First-principles data

| formula | symmetry | case | theory | remark | surface energy [J/m²] | experiment |
|---|---|---|---|---|---|---|
| LiFeN | P63mc | (11-20) surface, 7.3 Å film | GGA-PBEsol | doubtful | 1.8 | - |
| FeB-type lanthanum monosilicide (010) surface | - | 10.0 Å film | r²SCAN | doubtful: it includes the strain energy of another functional's geometry | 0.9 | - |
| Cu | Fm-3m | (001) surface, 14.3 Å film | CHGNet 0.3.0 (machine-learned potential) | - | 1.0 | Cu (Fm-3m): mean surface energy = 1.72 J/m² (polycrystal) |
| YAlO3 | Pnma | (100) surface, 10.7 Å film | revPBE | doubtful: it includes the strain energy of another functional's geometry | 1.2 | - |
| TiCoNi2Al2 | Amm2 | (010) surface, 4.0 Å film | r²SCAN | - | 1.8 | - |
| monoclinic disilver telluride (001) surface | - | 15.2 Å film | optB88-vdW | doubtful: it includes the strain energy of another functional's geometry | 0.6 | - |
| corundum-type dititanium trioxide (0001) surface | R-3c | 9.3 Å film | SevenNet-l3i5 (machine-learned potential) | - | 1.3 | - |
| orthorhombic Ag2CuAl2 (010) surface | Immm | 7.8 Å film | EAM (force field) | - | 1.1 | - |
| HfCoNiSi2 | C2/m | (010) surface, 7.4 Å film | GGA-PBEsol | - | 2.7 | - |
| rhombohedral aluminium oxide (Al2O3) | R-3 | (11-20) facet, 9.6 Å film | MACE-MPA-0 (machine-learned potential) | - | 1.6 | Al2O3 (phase not stated): mean surface energy = 0.905 J/m² (face) |
| orthorhombic PtNiSi2 (100) surface | Pmn21 | 5.2 Å film | GGA-PBE | doubtful: it includes the strain energy of another functional's geometry | 1.6 | - |
| rhombohedral lanthanum gallium oxide (11-20) surface | - | 8.4 Å film | revPBE+D3(BJ) | doubtful: it includes the strain energy of another functional's geometry | 1.5 | - |
| trigonal Mg2ZnS3 (11-20) surface | P-3m1 | 5.4 Å film | GGA-PBEsol | - | 1.0 | - |
| beta-brass (CuZn) | - | (110) facet, 10.3 Å film | optB88-vdW | - | 1.6 | - |
| NaCl-type scandium monobismuthide (110) surface | - | 12.6 Å film | revPBE | doubtful: it includes the strain energy of another functional's geometry | 0.8 | - |
| tetragonal RhNiAs (100) surface | P4/nmm | 7.1 Å film | r²SCAN | doubtful: it includes the strain energy of another functional's geometry | 1.7 | - |
| rock-salt ScN | Fm-3m | (001) surface, 6.8 Å film | PET-OMAD-S (machine-learned potential) | - | 1.4 | - |
| 2-MnP4 | P-1 | (010) surface, 10.8 Å film | r²SCAN | doubtful: it includes the strain energy of another functional's geometry | 1.0 | - |
| Cd2SeTe | P3m1 | (11-20) surface, 8.9 Å film | PET-OMat-S (machine-learned potential) | - | 0.2 | - |
| monoclinic ordered Hf0.5Ti0.5O2 (001) surface | C2/m | 12.9 Å film | CHGNet 0.3.0+D3(BJ) (machine-learned potential) | - | 0.7 | - |
| HfTaNbC3 | I4mm | (110) surface, 4.5 Å film | GGA-PBEsol | - | 2.0 | - |
| TaW2Mo2 | I4/mmm | (110) surface, 9.0 Å film | EAM (force field) | - | 2.3 | - |
| monoclinic ordered W0.5Mo0.5Si2 (100) surface | C2/m | 11.7 Å film | DFT-LDA | - | 2.8 | - |
| monoclinic Ge2BiSbTe5 (010) surface | Cm | 12.1 Å film | PET-OMat-S (machine-learned potential) | - | 0.1 | - |